Simulation summary

r2SCAN+D4 gives NH2Se3Br2 in P-1 a density of 3.70 g cm⁻³ and a decomposition energy (negative if stable) of 164 meV/atom.
DFT-PBE predicts that Y2Ir5B2 in R-3m has a B0 of 216 GPa.
DFT-r2SCAN gives BAsS3 in P2_13, No. 198 a density of 1.97 g cm⁻³ and a cohesive energy of the solid of 3.94 eV/atom.
DFT-r2SCAN gives LiMnGe2O6 in C2/c, No. 15 (substrate: sapphire(0001)) an in-plane strain ε at the optimal simple epitaxial match with sapphire(0001) of 6.4 % and a smallest supercell area matching sapphire(0001) to within 2% of 196 Å².